DFT results

We ran revPBE on tetragonal TiWCo2 [P4/mmm, No. 123] and found that its density of states N(E) averaged over approximately EF ± 0.2 eV is 0.969 states/eV per atom and its Fermi velocity averaged over the Fermi surface is 3.022 10⁵ m/s.